Computed values

[PBEsol on r2SCAN geometries] Ru-for-W substitution in amorphous W36Si14N50, sample mean, one value per site (remark: not checked against measurements; a learned potential made the glass; some hops don't start from their lowest state; only 2 sites gave a value; sites were chosen for an easy hop of the host's atom): vacancy-assisted diffusion activation energy measured from the W self-diffusion value (difference of migration barriers, less the binding to the vacancy) = -0.05 eV
[HSE06 on r2SCAN geometries] amorphous In-Ga-O with In:Ga = 2:1, In atom (bonded to 6 O at 2.09 to 2.47 Å), pristine, quenched model 1 (remark: such values missed their lab check, which had only other elements; a learned potential made the glass): nuclear quadrupole interaction constant C_Q(¹¹⁵In) = -257 MHz
[transition-state theory on rev-vdW-DF2//r2SCAN+rVV10] bare W(110) slab, reaction MoCl5 → MoCl4* + Cl* at a full inhibitor layer of 1,2-ethanedithiol (bound by ethanedithiol → C2H4* + 2 S* + H2; 2.0 per nm²), less one molecule per cell,, 10 Pa gas pressure, 1.48 nm² cell (remark: not checked against measurements; the inhibitors move aside, over an unknown barrier; with estimated vibrations): Arrhenius activation energy of the reaction from the adsorbed state at 400 °C = 0.39 eV, log10 k_fwd (k_fwd in s⁻¹, adsorbed reactant) at 400 °C = 10.3, log10(k_rev/s⁻¹) at 400 °C = 4.2, log10 of the reaction probability per impingement at T = 400 °C = 0.0
[r²SCAN] Al2CaGa2 [I4/mmm], r2SCAN-relaxed structure: ballistic-limit conductance per cross-sectional area, current crossing the (001) plane = 0.289 ×10¹⁵ S/m², ballistic-limit conductance per cross-sectional area, current crossing the (100) plane = 0.457 ×10¹⁵ S/m², ballistic-limit conductance per cross-sectional area, current crossing the (110) plane = 0.462 ×10¹⁵ S/m², ballistic-limit conductance per cross-sectional area, current crossing the (101) plane = 0.434 ×10¹⁵ S/m², ballistic-limit conductance per cross-sectional area, current crossing the (111) plane = 0.453 ×10¹⁵ S/m²